DFT results

crystal & system & method & remark & shortest Zr–N bond length [Å] & max. Zr-N bond distance [Å] & length of the Zr–C bond [Å] & shortest Zr(adsorbate)–O(surface) bond length [Å] & longest Zr–O bond length to the surface [Å] & perpendicular height above the outermost heavy atom of the adsorbate-free substrate [Å] \\
\hline
hydroxyl-covered monoclinic ZrO$_2$(-111) with a bridging OH density of 4.5 × 10¹⁴ cm⁻² & Zr atom (in C4H11N2Zr; bonded to 2 N and C, and to 2 O of the surface) of the adsorbed product of the step O-Zr(NMe2)3* → O-Zr(NMe2)(NMeCH2)* + HNMe2 (earlier: Zr(NMe2)4 binds at O-H and loses NMe2 as HNMe2), coverage 0.75 per nm² & r²SCAN+rVV10 & the product may have lower forms & 2.03 & 2.16 & 2.35 & 1.93 & 2.05 & 1.0 \\